| Formula | Space group | Method | Mixing energy relative to Al3B2As5 and In3B2As5 in the Imm2 structure [meV per atom] |
|---|---|---|---|
| Al2InB2As5 | Cm | LDA | 5.713 |